First-principles data

[PBEsol] Ca2LaNbO6 (Pc), Mo substituting for Nb, 1 in 4: total spin magnetic moment of the cell = 1 μ_B, largest single-site spin moment (m_max) = 0.513 μ_B
[BEEF-vdW] Ga2SiO5 (Cmcm, no. 63): harmonic average of the effective mass of holes over crystal directions = 1.577 m_0
[LDA] ZnCd3Se2Te2 (Amm2, no. 38), point defect Te_Zn^0, 32 atoms per supercell, pure elements as reference (remark: doubtful: it includes the strain energy of another functional's geometry): E_f = 2.23 eV
[PBEsol] Cd3SSeTe (P63mc), Br substituting for S, 1 in 6: substitutional energy = 0.43 eV
[r²SCAN+D3(BJ)-ATM] YSi2 (P6/mmm), Sn substituting for Y, 1 in 8: substitutional energy = 4.08 eV
[r2SCAN] Sc2GeSe (R-3m, no. 166), point defect V_Se^0, 28-atom supercell: mean outward relaxation of the nearest neighbours around the defect = 0.048 Å, displacement d_max of the most displaced host atom = 0.050 Å
[r²SCAN+SOC] ZrPd5Zn4 (P4/mmm), Al substituting for Zn (site 2 of 2), 1 in 16 (remark: doubtful: it includes the strain energy of another functional's geometry): substitutional energy = -0.64 eV
[vdW-DF3-opt1] BaGeOsO6 (P312), (11-20) surface, 5.2 Å film (remark: doubtful: it includes the strain energy of another functional's geometry): surface energy σ = 0.52 J m⁻²
[MACE-MPA-0 (machine-learned potential)] Sr6S5Se (C2/m, no. 12): bulk modulus B = 46 GPa
[PBEsol] CuIr2Zr (P4/mmm, no. 123), point defect Au_Ir, Au doping level: 12.5%: DOS within ~0.4 eV of EF = 0.484 states/eV per atom
[r2SCAN] Al4PAs3 (Pmn21), neutral P-on-Al antisite (site 2 of 4), 32-atom cell, from the pure elements: E_f = 3.18 eV
[HSE06] Ir5Fe (Cm, no. 8), (010) surface plane, thickness t = 4.1 Å: vacuum work function = 4.66 eV
[r²SCAN+SOC] Au3Nb13 (Amm2, no. 38), point defect Au_Nb^0 (site 2 of 7), 32-atom supercell: DOS within ~0.4 eV of EF = 0.811 states/eV per atom
[PBEsol] SnAu2Sb2 (R-3m, no. 166), (0001) surface plane, thickness t = 8.0 Å: vacuum work function = 4.35 eV
[PBEsol] In5N2As2Sb (Cm, no. 8), point defect V_N^0 (site 1 of 2), 30-atom supercell: DOS within ~0.4 eV of EF = 0.244 states/eV per atom
[HSE06] Ca2ZnNAs (P4/mmm), Sn substituting for As, 1 in 6: substitutional energy = 1.75 eV